First-principles data

Formula  Symmetry  Case  Method  Remark  Result
Mg2CdTe3 (010) surface  Cc, monoclinic  6.8 Å thick film  r2SCAN+D3(BJ)-ATM  -  conduction band minimum below the vacuum level 3.4 eV
MgMnBi2S4Cl2 (010) surface  C2/m, monoclinic  7.7 Å thick film  r2SCAN+rVV10  not the ground state  max. atomic spin moment ms 4.450 Bohr magnetons
Si5C3  I-42m, tetragonal  -  BEEF-vdW  -  ΔEf 0.1 eV atom⁻¹
Hf2CoAu  P21/m  (100) surface, 10.0 Å film  PBEsol  -  workfunction 4.4 eV
La3GaO (110) surface  C2/m, monoclinic  12.4 Å thick film  LDA  -  workfunction 2.6 eV
Ta3Mo8  C2/m  -  PET-MAD-S 1.6 (machine-learned potential)  -  G_VRH 92.72 GPa; VRH Young's modulus 237.4 GPa; polycrystalline Poisson's ratio ν (Hill average) 0.280; longitudinal sound velocity vl (polycrystalline) 5.000 km s⁻¹; transverse wave speed cT in a polycrystalline solid 2.762 km s⁻¹; elastic Debye temperature θD 361.6 K
Hf2Nb2VC5  R3m  Mo substituting for V, 1 in 4  HSE06  -  mean density of states in a window of roughly ±0.4 eV centred on EF 0.220 states/eV per atom
CaFeSn3  I4mm, tetragonal  -  LDA  -  mean density of states in a window of roughly ±0.2 eV centred on EF 0.676 states/eV per atom; degree of spin polarisation around EF -44.43 %; max. atomic spin moment ms 1.539 Bohr magnetons
SnMoS2Se2  P1, triclinic  chlorine atom occupying a sulfur lattice site (Cl(S)) (site 1 of 4), substitution level 1/12  HSE06  -  mean density of states in a window of roughly ±0.4 eV centred on EF 0.207 states/eV per atom
NbFeIrAl (110) surface  F-43m, cubic  8.6 Å thick film  r2SCAN+rVV10  -  workfunction 4.8 eV
Y2Au3Zn4Al  C222  Hg substituting for Au (8-fold site), 1 in 9  r2SCAN+rVV10  -  mean density of states in a window of roughly ±0.4 eV centred on EF 0.430 states/eV per atom
delafossite copper(I) aluminate  R-3m, rhombohedral  germanium atom occupying a copper lattice site (Ge(Cu)), substitution level 1/7  PBEsol  -  substitution energy 0.8 eV
YIrZn4  F-43m, cubic  neutral missing iridium atom (V(Ir)), cell size N_atoms = 24  B3PW91  -  calculated E_gap (HOMO-LUMO) 0.000 eV
BaSrCl4 (11-20) surface  R-3m, rhombohedral  7.5 Å thick film  HSE06  -  calculated Eg 5.7 eV
O'3-sodium nickel dioxide (100) surface  C2/m, monoclinic  7.5 Å thick film  PBEsol  -  workfunction 5.3 eV
SrCuF4  I4/mcm, tetragonal  neutral missing copper atom (V(Cu)), cell size N_atoms = 24  HSE06  -  calculated widest band gap in the vicinity of the Fermi level 2.141 eV; calculated E_gap (HOMO-LUMO) 1.645 eV; net magnetic moment of the simulation cell (spin only) 3 Bohr magnetons; max. atomic spin moment ms 1.300 Bohr magnetons
LiAgAl2Sn2Se8  Imm2  -  PBEsol  -  strong-absorption onset (α = 10 μm⁻¹) 2.131 eV; reflectivity R(λ = 589 nm) 29.51 %; real part of the complex refractive index at 589 nm 3.309; extinction coefficient k at 589 nm 0.459; real part of the complex refractive index at 193 nm 1.615; extinction coefficient k at 193 nm 2.140
La2Cu4As3P  Amm2, orthorhombic  -  r²SCAN  -  mean separation ⟨d⟩ between arsenic and its 4 closest neighbors 2.460 Å
NaAg3HfS4  P-43m  Ca substituting for Na, 1 in 4  MACE-MPA-0+D3(BJ) (machine-learned potential)  -  substitution energy -1.3 eV
Zr8Pt2In3Ga3  I4/mmm, tetragonal  -  vdW-DF2  doubtful: the cells may differ in a second way, such as a distortion that only some of them made, so their differences needn't come from the stated change  mean density of states in a window of roughly ±0.4 eV centred on EF 0.709 states/eV per atom
Cs2SbSnH  P-1, triclinic  neutral missing cesium atom (V(Cs)) (15-fold site), pure-element reservoirs, 30-atom supercell  MACE-MPA-0+D3(BJ) (machine-learned potential)  -  E_f 1.5 eV
SrScIn  -  (100) thin film, about 7 Å thick, orientation given in the ordered crystal's axes, with magnesium in place of the outermost indium  HSE06  -  mean density of states in a window of roughly ±0.2 eV centred on EF 0.831 states/eV per atom
FePtPdCu  I-4m2, tetragonal  -  vdW-DF2  -  mean density of states in a window of roughly ±0.4 eV centred on EF 0.634 states/eV per atom; degree of spin polarisation around EF -50.45 %; max. atomic spin moment ms 3.032 Bohr magnetons
RbNaHgF6  P312, trigonal  neutral rubidium interstitial (Rb(i)), cell size N_atoms = 27  HSE06  doubtful: the average over energy may be far from the value at the Fermi level itself, and can even change the other way  mean density of states in a window of roughly ±0.4 eV centred on EF 0.465 states/eV per atom
In4GaN5  Imm2, orthorhombic  neutral interstitial hydrogen (H(i)), pure-element reservoirs, 30-atom supercell  HSE06  doubtful: it includes the strain energy of another functional's geometry  E_f 0.7 eV
Co21B6Sn2  Fm-3m  -  BEEF-vdW  -  mean density of states in a window of roughly ±0.4 eV centred on EF 1.124 states/eV per atom; degree of spin polarisation around EF -45.90 %; max. atomic spin moment ms 1.741 Bohr magnetons
Ir2PdGa3 (101) surface  P4/mmm, tetragonal  5.6 Å thick film  r²SCAN  -  surface energy γ 1.7 J/m^2
GaBNP  -  two-dimensional crystal  HSE06  -  calculated widest band gap in the vicinity of the Fermi level 2.231 eV; calculated E_gap (HOMO-LUMO) 2.231 eV
Ti3B4 (010) surface  Immm, orthorhombic  8.1 Å thick film  r²SCAN  -  mean density of states in a window of roughly ±0.2 eV centred on EF 0.589 states/eV per atom
Cs2SnHgBr6 (11-20) surface  R-3, rhombohedral  12.0 Å thick film  HSE06  -  mean nearest-neighbour distance 2.912 Å; film thickness measured between the outermost atomic centers 11.29 Å; shortest interatomic distance d_min 2.568 Å
Au3SnSb2  I4/mmm, tetragonal  -  r²SCAN  -  mean density of states in a window of roughly ±0.2 eV centred on EF 0.383 states/eV per atom
ScPtNiGa (10-10) surface  P63mc, hexagonal  7.2 Å thick film  HISS+SOC  -  calculated Eg 0.0 eV